Calculated properties

Within LDA, seleninyl fluoride (space group Pca21, #29) (at 4 GPa) is found to have a calculated bandgap energy of 3.61 eV.